Simulation summary

amorphous InGaZnO4 with 6.9 OH per nm², band of the rock of CH2 bonded to C and N (mixed with the rock of CH3 bonded to C; the lower in wavenumber of 2 such; 2 modes per cell) at the reacting site before the step O-H* + O-SiH2(NEt2)* → (O)2SiH2* + HNEt2 (earlier: SiH2(NEt2)2 binds at O-H and loses NEt2 as HNEt2), 1.2 nm² cell
functional: PBEsol
remark: such values missed their lab check in r2SCAN+rVV10; one small patch, and a learned potential made the glass
harmonic freq. (intensity-weighted avg.): 762 1/cm

fluorinated (-111) facet of m-HfO<sub>2</sub> (θ_F = 18.3 nm⁻²), F atom (bonded to C; F-C 1.35 Å) of intact adsorbed hexafluorobutadiene, adsorbed at an areal density of 0.76/nm²
functional: PBEsol ΔSCF on r²SCAN+rVV10 geometries
remark: its lab check passed, but had no case like this; the surface is metastable, as it has a lower form
binding energy E<sub>b</sub> of the fluorine 1s level with respect to the vacuum level of the surface without adsorbates (calibrated to one measured line): 693.02 eV